Computed values

Compound & Symmetry & System & Method & Remark & Defect formation energy at the valence band maximum (q = +3) [eV] & Defect formation energy at the valence band maximum (q = +2) [eV] & Defect formation energy at the valence band maximum (q = +1) [eV] & Defect formation energy at the valence band maximum (q = 0) [eV] & Defect formation energy at the valence band maximum (q = -1) [eV] & Defect formation energy at mid-gap [eV] \\
\hline
ordered Hf₀.₅Zr₀.₅O₂ & P1̄, triclinic & Cu in an interstitial position, chemically ordered alloy, growth conditions giving the lowest formation energy, Δμ(Cu) = 0 eV with respect to elemental Cu & r2SCAN with HSE06 band edges & a lower state may be missing; not checked against measurements & -3.73 & -2.72 & -0.41 & 4.31 & 8.75 & 2.28 \\